DFT results

Formula, Symmetry, System, Functional, Typical Mg–Mg nearest-neighbor distance [Å], Typical nearest-neighbor distance from Mg to Ir [Å], Typical Ir–Ir nearest-neighbor distance [Å]
iridium, Fm3̄m, "randomly distributed substitutional Mg on Ir sites, c = 12.0/100 per lattice site", GGA-PBEsol, 2.78, 2.69, 2.68